First-principles data

r²SCAN+rVV10 gives Ag4Zn3Al2 in P-1 a compression modulus of 111 GPa.

r²SCAN gives trigonal Co2AlSi2 in P-3m1 an atomic volume of 12.0 Å^3/atom.

r²SCAN gives cubic Sc2OsIr in Fm-3m an atomic volume of 16.4 Å^3/atom.

r²SCAN gives the (100) surface of Cu3FeSe4 in P-43m a workfunction of 4.98 eV.